Ag2GeS2Se [#36] by HSE -> calculated E_g^dir 1.506 eV